| compound | space group | system | functional | remark | atomic volume [Å³ per atom] |
|---|---|---|---|---|---|
| GeSi13 | Cm | - | PET-OMat-S (machine-learned potential) | - | 20.6 |
| Hg3Zn3Se4Te2 | P3m1 | +3% biaxial strain in the (0001) plane | PET-MAD-S 1.6 (machine-learned potential) | - | 29.0 |
| Ta4Co5 | I4/mmm | - | r2SCAN | - | 13.5 |
| Sc2In3YP6 | P3m1 | - | MACE-MPA-0 (machine-learned potential) | - | 20.8 |
| Ti2NbWC3 | Cm | -1.2% biaxial strain in the (001) plane | PBEsol | - | 11.2 |
| Hg4Zn2SeTe5 | Cm | - | PBEsol | - | 31.3 |
| BaHfAsPO8 | Cm | - | r2SCAN | - | 15.3 |
| Mg2Si2SbPAs2 | P1 | - | SevenNet-0 (machine-learned potential) | - | 24.6 |
| TaWS2Se2 | P-3m1 | - | r2SCAN+D3(BJ) | - | 19.9 |
| HgAsP | P3m1 | - | PET-OMat-S (machine-learned potential) | doubtful: it relaxed to a cell whose proportions differ from the given one's by over 8% | 27.7 |
| MnIn2S2Se2 | C2 | spins parallel | r2SCAN | - | 26.7 |
| Bi2AsS | R-3m | - | PBEsol | - | 25.4 |